First-principles data

4H-SiC:Se (P63mc, [Se] = 1.3×10²¹ cm⁻³, 2.78% of C sites), periodic array of neutral dopants, hexagonal site beside 4 Si, at the undoped r2SCAN lattice, site symmetry m, no SOC
functional: DFT-r2SCAN
remark: not checked against measurements; another form is close in energy, and other methods may prefer it; the conduction band edge is ill-defined
shift of the lowest split CBM level upon doping: -0.709 eV
Bloch spectral weight of the lowest-lying level of the split CB edge: 33 %
dopant-induced shift of the second-lowest CBM sublevel: -0.064 eV
Bloch spectral weight of the next-to-lowest level of the split CB edge: 47 %
dopant-induced energy shift of the third-lowest level arising from conduction-band-edge splitting: 0.458 eV
spectral weight of the third-lowest CBM-derived level: 13 %

Zn2SnO4 (P4122) with Si at 3.1×10²¹ cm⁻³ on 12.5% of Zn sites, neutral impurity under periodic boundary conditions, site surrounded by 4 O, site-symmetry group 1, cell held at the undoped r2SCAN lattice, without spin-orbit coupling
functional: HSE06 on r2SCAN geometries
remark: not checked against measurements; the host is distorted throughout the cell; the conduction band edge is ill-defined
shift of the lowest split CBM level upon doping: -1.409 eV
Bloch spectral weight of the lowest-lying level of the split CB edge: 64 %
dopant-induced shift of the second-lowest CBM sublevel: 1.051 eV
Bloch spectral weight of the next-to-lowest level of the split CB edge: 23 %